DFT results

## bare Ru(0001), reaction [C4H9S]* + CoCp(CO)2 → [C4H9S]Co(C5H5)(CO)* + CO (CoCp(CO)2 = dicarbonyl(cyclopentadienyl)cobalt) at a full inhibitor layer of butanethiol (bound by BuSH → C4H9S* + ½ H2; 5.7 per nm²), less one molecule per cell,, 1.57 nm² cell
rev-vdW-DF2//r2SCAN+rVV10 results
remark: not checked against measurements; a spectator ligand has slipped on or left its metal
E(adsorbed products) − E(separated reactants): -0.31 eV

## cyclo[C(CHCH)CHCHCHCHCH]_ad + O_ad → cyclo[C(CHC)CHCHCHCHCH]_ad + OH_ad on the (111) surface of Mo
RPBE//rev-vdW-DF2 results
remark: not checked against measurements
Δ_rE for separately adsorbed species: -0.26 eV